Within r2SCAN meta-GGA, Li3TaO4 in P2/c is found to have an energy required to release solid Li2O of 0.99 eV per formula unit.
Li2SnO3 in C2/m, monoclinic was studied in r2SCAN meta-GGA, where its energy required to release solid Li2O equals 0.79 eV per formula unit.